DFT results

Crystal	Symmetry	System	Theory	Remark	Result
rutile TiO2	P42/mnm	W on Ti's site, charge +2, atom: Ti with 6 O at 1.87 to 2.06 Å, 3.0 Å from the defect	HSE06 ΔSCF on r2SCAN geometries	such values missed their lab check, which had only other elements	Ti 2p core-electron binding energy shift (ΔCEBE) relative to the pristine lattice 0.08 eV
TiN(001)/m-HfO₂(010)/TiN(001) stack with 3.7 extra O atoms per nm²	-	Ti atom (bonded to 1 O at 1.96 Å and 5 N at 2.07 to 2.16 Å; 2.0 Å from the defect's centre; in the electrode's outer plane) at an O vacancy (2.0 Å into the monoclinic HfO2(010) from the electrode's outer plane) in a stack	PBEsol ΔSCF on r2SCAN geometries	atoms' shifts narrowly missed their lab check; one small model of the interface; includes a wider rearrangement of the stack; atoms move off their sites; the defect has rebonded away from its first site	EB(Ti 2p, with defect) − EB(Ti 2p, same atom without defect) -0.18 eV; initial-state component of the Ti 2p CLS vs. the same atom in the defect-free cell -0.23 eV; final-state contribution to the Ti 2p core-level shift relative to the same atom without the defect 0.05 eV